Computed values

α-Al2O3 (space group R-3c), P on Al's site, in its lowest form at each charge by DD-r²SCAN (remark: not checked against measurements) -> lowest of the three principal elastic dipole components, charge +2, Fermi level pinned to the VBM (positive = lattice dilation) -10.2 eV, P2 (principal elastic dipole components ordered P1 ≤ P2 ≤ P3, positive = expansive), q = +2, EF = E_VBM -10.2 eV, largest principal value of the elastic dipole tensor in charge state +2 with the Fermi level at the VBM (positive for lattice expansion) 7.7 eV
o-HfO₂ (space group Pca2₁), complex formed by a vacant O site and Si replacing Hf, lowest-energy structure taken separately for each charge by HSE06 (remark: not checked against measurements) -> minimum principal component of the elastic dipole tensor for q = 0 (positive = expansive) -5.1 eV, middle principal value of the elastic dipole tensor Pij at q = 0 (positive = expands the crystal) 3.7 eV, P1 in the 0 charge state (elastic dipole principal values ordered P1 ≥ P2 ≥ P3, positive for dilatation of the crystal) 4.9 eV
c-Si, substitutional O, lowest-energy structure taken separately for each charge by HSE06 -> lowest of the three principal elastic dipole components, charge -1, Fermi level pinned to the VBM (positive = lattice dilation) -16.8 eV, P2 (principal elastic dipole components ordered P1 ≤ P2 ≤ P3, positive = expansive), q = -1, EF = E_VBM -5.8 eV, largest principal value of the elastic dipole tensor in charge state -1 with the Fermi level at the VBM (positive for lattice expansion) 1.2 eV
zinc-blende AlAs (space group F-43m), interstitial H, in the lowest form on its migration path by PBEsol (remark: not checked against measurements) -> lowest of the three principal elastic dipole components, charge +1, Fermi level pinned to the VBM (positive = lattice dilation) 4.0 eV, P2 (principal elastic dipole components ordered P1 ≤ P2 ≤ P3, positive = expansive), q = +1, EF = E_VBM 4.0 eV, largest principal value of the elastic dipole tensor in charge state +1 with the Fermi level at the VBM (positive for lattice expansion) 6.7 eV
wurtzite GaN (space group P6₃mc), Al replacing Ga, lowest-energy structure taken separately for each charge by HSE06 (remark: not checked against measurements) -> minimum principal component of the elastic dipole tensor for q = 0 (positive = expansive) -2.8 eV, middle principal value of the elastic dipole tensor Pij at q = 0 (positive = expands the crystal) -2.4 eV, P1 in the 0 charge state (elastic dipole principal values ordered P1 ≥ P2 ≥ P3, positive for dilatation of the crystal) -2.4 eV
2H-AlN, Pt replacing Al, lowest-energy structure taken separately for each charge by r²SCAN (remark: not checked against measurements) -> minimum principal component of the elastic dipole tensor for q = 0 (positive = expansive) 9.4 eV, middle principal value of the elastic dipole tensor Pij at q = 0 (positive = expands the crystal) 9.4 eV, P1 in the 0 charge state (elastic dipole principal values ordered P1 ≥ P2 ≥ P3, positive for dilatation of the crystal) 11.8 eV
bixbyite In₂O₃ (space group Ia-3), complex formed by a vacant In site and N replacing O, lowest-energy structure taken separately for each charge by DD-r²SCAN (remark: not checked against measurements) -> lowest of the three principal elastic dipole components, charge +2, Fermi level pinned to the VBM (positive = lattice dilation) 2.0 eV, P2 (principal elastic dipole components ordered P1 ≤ P2 ≤ P3, positive = expansive), q = +2, EF = E_VBM 5.1 eV, largest principal value of the elastic dipole tensor in charge state +2 with the Fermi level at the VBM (positive for lattice expansion) 5.6 eV
InGaZnO4 (space group P2/m), Sn on In's site next to a vacancy of Zn, with its cations ordered, in its lowest form at each charge by HSE06 (remark: not checked against measurements) -> lowest of the three principal elastic dipole components, charge -1, Fermi level pinned to the VBM (positive = lattice dilation) -4.7 eV, P2 (principal elastic dipole components ordered P1 ≤ P2 ≤ P3, positive = expansive), q = -1, EF = E_VBM -1.3 eV, largest principal value of the elastic dipole tensor in charge state -1 with the Fermi level at the VBM (positive for lattice expansion) -0.8 eV
A-La₂O₃, Sc replacing La, lowest-energy structure taken separately for each charge by r²SCAN (remark: not checked against measurements) -> minimum principal component of the elastic dipole tensor for q = 0 (positive = expansive) -7.6 eV, middle principal value of the elastic dipole tensor Pij at q = 0 (positive = expands the crystal) -7.6 eV, P1 in the 0 charge state (elastic dipole principal values ordered P1 ≥ P2 ≥ P3, positive for dilatation of the crystal) -2.1 eV
fcc Cu, complex formed by the vacancy and substitutional vanadium, in the energetically most favorable arrangement on its migration route by RPBE (remark: the same calculation in PBEsol missed its lab check) -> P_min, lowest principal value of the elastic dipole tensor Pij (P > 0 for expansion) -0.5 eV, intermediate eigenvalue of the elastic dipole tensor (positive for lattice expansion) -0.5 eV, maximum eigenvalue of the elastic dipole tensor Pij (positive = expansive) -0.2 eV
ordered Hf₀.₅Zr₀.₅O₂ (space group Pc), Pt replacing Hf, ordered alloy, lowest-energy configuration for each charge state by r²SCAN (remark: not checked against measurements) -> minimum principal component of the elastic dipole tensor for q = 0 (positive = expansive) -2.8 eV, middle principal value of the elastic dipole tensor Pij at q = 0 (positive = expands the crystal) 1.9 eV, P1 in the 0 charge state (elastic dipole principal values ordered P1 ≥ P2 ≥ P3, positive for dilatation of the crystal) 8.5 eV
4H-SiC, Zr interstitial defect, in the energetically most favorable arrangement on its migration route by PBEsol (remark: the supercell may bias an open shell's anisotropy; not checked against measurements) -> minimum principal component of the elastic dipole tensor for q = 0 (positive = expansive) 24.5 eV, middle principal value of the elastic dipole tensor Pij at q = 0 (positive = expands the crystal) 28.1 eV, P1 in the 0 charge state (elastic dipole principal values ordered P1 ≥ P2 ≥ P3, positive for dilatation of the crystal) 38.3 eV